When ordered PbZr0.5Ti0.5O3 [Cm] (-4.5% biaxial strain in the (010) plane) is calculated with SCAN, the calculated Eg (direct) is 2.534 eV.

When ordered Mg0.4Zn0.6Se0.8Te0.2 [Imm2] (at 4 GPa) is calculated with r²SCAN, the calculated Eg (direct) is 2.107 eV.

When Pb3Sn2SeTe4 [R-3m] is calculated with GW (G₀W₀@r2SCAN), the calculated Eg (direct) is 0.645 eV.

When PbTe [P6_3/mmc] is calculated with HSE06, the calculated Eg (direct) is 1.544 eV. Experimentally, PbTe (rocksalt, Fm-3m) has a smallest direct gap of 0.32 eV (300 K, direct).

When ordered Sn0.25Ge0.75S0.25Te0.75 [Pm] is calculated with optB88-vdW, the calculated Eg (direct) is 0.372 eV.

When C6Br4O6Ru2 [C2/m] (at 0.5 GPa) is calculated with r2SCAN+D3(BJ), the calculated Eg (direct) is 2.603 eV.

We ran PBEsol on Ca4As2HBr [R-3m] and found that its calculated Eg (direct) is 1.652 eV.

When SnO [Pmn2_1] (-2% biaxial strain in the (001) plane) is calculated with r2SCAN+rVV10, the calculated Eg (direct) is 2.127 eV. Experiment gives unstrained SnO (P4/nmm) a smallest direct gap of 2.27 eV.

When KRb3Pt2H4 [P-4m2] (-2.4% uniaxial strain along [100]) is calculated with HSE06, the calculated Eg (direct) is 2.856 eV.

We ran HSE06 on AuBS2 [I-42d] and found that its calculated Eg (direct) is 2.740 eV and its direction-averaged hole mass mh (harmonic mean) is 0.655 m_0.

We ran r2SCAN+D3(BJ)-ATM+SOC on Lu2S3 [R-3] and found that its calculated Eg (direct) is 3.006 eV.

When HgCd3Te4 [I-42m] is calculated with HISS+SOC, the calculated Eg (direct) is 1.079 eV. Experimentally, Cd0.75Hg0.25Te (alloy, F-43m) has an optical gap of 1.15 eV (film, electrodeposited as x = 0.72, annealed at 300 C with Hg loss, optical absorption).

When Cu2HgSiSe4 [I-42m] (-3% biaxial strain in the (001) plane) is calculated with HSE06, the calculated Eg (direct) is 1.208 eV, the strain energy is 10.27 meV/atom and the mean in-plane stress (negative in compression) is -2.466 GPa.

We ran vdW-DF3-opt2 on Sr3NF3 [Pm-3m] and found that its calculated Eg (direct) is 0.913 eV.

When Sc2O2S [P-3m1] is calculated with DD-RSH-CAM+SOC, the calculated Eg (direct) is 4.396 eV.

We ran LDA+U on ordered AgBS0.5TeSe0.5 [C2] and found that its calculated Eg (direct) is 0.893 eV.

We ran HSE06 on Ga2S2Te [I4_1md] (+3% uniaxial strain along [100], other dimensions held) and found that its calculated Eg (direct) is 2.973 eV.

When AgCuSc2Se4 [Cm] (at 1.5 GPa) is calculated with HSE06, the calculated Eg (direct) is 1.794 eV.

We ran DD-r2SCANH+SOC on Ga4SiGe3O14 [R-3m] and found that its calculated Eg (direct) is 3.799 eV.

We ran HSE06 on OsRuFe2P8 [C2/m] (-1% uniaxial strain along [001]) and found that its calculated Eg (direct) is 1.429 eV, its strain energy is 2.099 meV/atom and its uniaxial stress σ (positive in tension) is -5.028 GPa.

We ran M05-2X on β-Ge3N4 (-1% biaxial strain in the (10-10) plane) and found that its calculated Eg (direct) is 7.223 eV.

We ran HSE06 on PbIrNb [F-43m] and found that its calculated Eg (direct) is 1.908 eV and its direction-averaged hole mass mh (harmonic mean) is 0.649 m_0.

We ran HSE06 on Zn2CdSSe2 [Imm2] and found that its calculated Eg (direct) is 2.108 eV.

When GaYCO [R-3m] is calculated with DD-r2SCANH, the calculated Eg (direct) is 2.811 eV.